compound; theory; remark; result
amorphous TiO2-HfO2-ZrO2 (molar ratio 69:23:8); r2SCAN+rVV10; a learned potential made the glass; "density (d) 5.512 g/cc; modulus of elasticity in tension 138 GPa; average cation coordination number 6.01; average bond length 2.008 Å; energy of formation ΔEf -3.43 eV per atom"
amorphous HfO2–Ta2O5 (72.6 mol% HfO2, 27.4 mol% Ta2O5); DFT-r2SCAN; a learned potential made the glass; dielectric constant κ (static) 16.6
amorphous Al2O3–SnO2–In2O3 (28.1 mol% Al2O3, 51.9 mol% SnO2, 20 mol% In2O3); r2SCAN with HSE06's shift; a learned potential made the glass; n at 633 nm 1.936
amorphous SnO2-In2O3-Ga2O3 (molar ratio 88.9:8.3:2.8); r2SCAN+rVV10; a learned potential made the glass; "density (d) 6.604 g/cc; modulus of elasticity in tension 127 GPa; average cation coordination number 5.81; average bond length 2.076 Å; energy of formation ΔEf -1.76 eV per atom"
amorphous Sb9P6Te80S5 (at.%); r2SCAN with HSE06's shift; "a learned potential made the glass; this method failed a lab check: Tauc gap, between like materials"; calculated Tauc-plot optical bandgap 0.529 eV
amorphous Al2O3–SiO2–MgO (47.1 mol% Al2O3, 38.2 mol% SiO2, 14.7 mol% MgO); DFT-r2SCAN; a learned potential made the glass; dielectric constant κ (static) 7.49
amorphous Si37B24Al22La17 oxide; DFT-r2SCAN; a learned potential made the glass; dielectric constant κ (static) 7.84
amorphous SiO2–Al2O3–SrO–Y2O3 (51.9 mol% SiO2, 21.5 mol% Al2O3, 21.5 mol% SrO, 5.1 mol% Y2O3); DFT-HSE06; a learned potential made the glass; calculated band gap including tail states 5.49 eV